DFT results

Within r²SCAN+SOC, TiRh2 (space group Pnma, no. 62) is found to have a density of states within about 0.4 eV of the Fermi energy of 0.565 states/eV per atom.

Within HSE06+D3(BJ), 4Ha-niobium(IV) selenide is found to have a density of states within about 0.4 eV of the Fermi energy of 0.608 states/eV per atom.

Within DFT-PBEsol, a neutral Te self-interstitial (Te_{i}) in TiSn3S4Te4 (space group C2/m, no. 12) (36-atom cell) is found to have a density of states within about 0.4 eV of the Fermi energy of 0.418 states/eV per atom.

A Sc dopant on a Mn site (Sc_{Mn}) in hexagonal Mn3Ge (1 in 18) was studied in r²SCAN+rVV10, where its density of states within about 0.4 eV of the Fermi energy equals 0.698 states/eV per atom, its spin polarization around the Fermi energy equals -31.91 %, its M_tot per cell equals 58.66 Bohr magnetons and its largest local magnetic moment (spin contribution) equals 3.650 Bohr magnetons.

Within TASK, Al5S6 (space group C2/m, no. 12) is found to have a density of states within about 0.4 eV of the Fermi energy of 0.221 states/eV per atom.

Within HSEsol, a Zn dopant on an Al site (Zn_{Al}) in Mo5RuAl2 (space group P-4m2, no. 115) (1 in 8) is found to have a density of states within about 0.4 eV of the Fermi energy of 0.416 states/eV per atom.

Within r²SCAN+rVV10, Ni substituting for Pd in PdAg5 (space group Cmmm) (1 in 6) is found to have a density of states within about 0.4 eV of the Fermi energy of 0.298 states/eV per atom.

Ta3Cu2 (space group I4/mmm, no. 139) was studied in SG4, where its density of states within about 0.4 eV of the Fermi energy equals 0.558 states/eV per atom.

A neutral missing Cu atom (v_{Cu}) (site 2 of 2) in Cu3SbSe4 (space group Pmn2_1, no. 31) (32-atom cell) was studied in DFT-r2SCAN, where its density of states within about 0.4 eV of the Fermi energy equals 0.338 states/eV per atom.

Within DFT-r2SCAN, a Gd dopant on a Mo site (Gd_{Mo}) in molybdenum monophosphide (space group P3m1, no. 156) (1 in 18) is found to have a density of states within about 0.4 eV of the Fermi energy of 0.408 states/eV per atom, a spin polarization around the Fermi energy of 0.21 %, a M_tot per cell of 7.016 Bohr magnetons and a largest local magnetic moment (spin contribution) of 6.795 Bohr magnetons.

Within DFT-PBEsol, P substituting for C (site 4 of 4) in Ta4V3C7 (space group R-3m) (14.3% P) is found to have a density of states within about 0.4 eV of the Fermi energy of 0.496 states/eV per atom.

Within DFT-HSE06, a neutral Rh-on-Ge antisite (3-fold site) in Ca3Pt2Rh2Ge4 (space group Immm) (33-atom cell) is found to have a density of states within about 0.4 eV of the Fermi energy of 0.328 states/eV per atom.

Within BLYP, δ3-molybdenum mononitride is found to have a density of states within about 0.4 eV of the Fermi energy of 0.390 states/eV per atom.

An Au dopant on an Ag site (Au_{Ag}) (14-fold site) in Ag4Zn3 (space group P6/mmm, no. 191) (25% Au) was studied in TM (remark: doubtful: the cells may differ in a second way, such as a distortion that only some of them made, so their differences needn't come from the stated change), where its density of states within about 0.4 eV of the Fermi energy equals 0.313 states/eV per atom.

A Ni dopant on an Au site (Ni_{Au}) (4-fold site) in BaAu2GaAl (space group Cmme, no. 67) (1 in 12) was studied in DFT-r2SCAN, where its density of states within about 0.4 eV of the Fermi energy equals 0.526 states/eV per atom.

ordered Ba0.5Sr0.5IrO3 (space group P3m1, no. 156) was studied in rVV10, where its density of states within about 0.4 eV of the Fermi energy equals 0.481 states/eV per atom.

A Cd dopant on a Mn site (Cd_{Mn}) (site 2 of 2) in Mn3CuAl4 (space group P4/mmm, no. 123) (1 in 12) was studied in DFT-r2SCAN, where its density of states within about 0.4 eV of the Fermi energy equals 0.414 states/eV per atom, its spin polarization around the Fermi energy equals -21.05 %, its M_tot per cell equals 30.52 Bohr magnetons and its largest local magnetic moment (spin contribution) equals 3.237 Bohr magnetons.

Within DFT (LDA), a Ni dopant on a Cr site (Ni_{Cr}) in CrTiWN3 (space group P3m1, no. 156) (1 in 4) is found to have a density of states within about 0.4 eV of the Fermi energy of 0.577 states/eV per atom.

Within DFT (LDA), a neutral missing Al atom (v_{Al}) in La3AgAl3Ge2 (space group P31m, no. 157) (27-atom cell) is found to have a density of states within about 0.4 eV of the Fermi energy of 0.467 states/eV per atom.

A Bi dopant on a Pt site (Bi_{Pt}) in L12 CrPt3 (space group Pm-3m, no. 221) (1 in 24) was studied in DFT-PBEsol, where its density of states within about 0.4 eV of the Fermi energy equals 1.006 states/eV per atom, its spin polarization around the Fermi energy equals 65.28 % and its largest local magnetic moment (spin contribution) equals 2.909 Bohr magnetons.

A neutral Co self-interstitial (Co_{i}) in SrRhCoO6 (space group P312, no. 149) (27-atom cell) was studied in DFT-r2SCAN (remark: doubtful: the average over energy may be far from the value at the Fermi level itself, and can even change the other way), where its density of states within about 0.4 eV of the Fermi energy equals 0.511 states/eV per atom and its spin polarization around the Fermi energy equals -26.79 %.

ordered Hf0.25Zr0.75N (space group C2/m, no. 12) was studied in DFT-PBEsol, where its density of states within about 0.4 eV of the Fermi energy equals 0.315 states/eV per atom.

MoNi2Si3 (space group Pmc2_1, no. 26) was studied in WC, where its density of states within about 0.4 eV of the Fermi energy equals 0.275 states/eV per atom.

rocksalt indium(III) arsenide was studied in sX-LDA, where its density of states within about 0.4 eV of the Fermi energy equals 0.504 states/eV per atom.